{"formula": "added K atom in a-Hf41Si11N48", "case": "relaxed from the largest voids, mean over sites", "xc": "RPBE on r2SCAN geometries", "remark": "the same calculation in r2SCAN missed its lab check; a learned potential made the glass; other atoms move most in some hops; single hops understate the barrier to diffusion", "E_m of the easiest single hop [eV]": 0.93, "transition-state solution energy for the easiest hop, relative to bulk potassium [eV]": 2.95}
{"formula": "substitutional F on the O site in amorphous Ga-Zn-O (Ga:Zn = 1:5)", "case": "mean over 5 sites with 3 Zn around the defect's anion", "xc": "hybrid DFT (HSE06)", "remark": "a learned potential made the glass; not checked against measurements; a lower hop is often missed; one hop doesn't show how mobile it is", "lowest barrier to a single site-to-site hop of F, q = +1 [eV]": 1.61}